| crystal | symmetry | functional | shear modulus [GPa] | Young's modulus of elasticity [GPa] | observed |
|---|---|---|---|---|---|
| In5Ru8Hf5 | I4/m | r2SCAN | 70 | 181 | - |
| Ni2Pt3 | I4/mmm | r2SCAN | 99 | 261 | - |
| Ta3B4 | Immm | r2SCAN | 225 | 542 | - |
| lanthanum tungsten nitride | C2/c | LDA | 39 | 102 | - |
| NaPdSn | Pnma | r2SCAN | 18 | 50 | - |
| orthorhombic perovskite calcium titanate | - | r2SCAN+U | 113 | 282 | shear modulus = 104 GPa (perovskite, isotropic aggregate) |
| Pd3Nb | P63/mmc | r2SCAN | 86 | 228 | - |
| 1T-molybdenum disulfide | - | r2SCAN+D4 | 37 | 88 | MoS2 (phase not stated): Young's modulus = 270 GPa (single and few-layer) |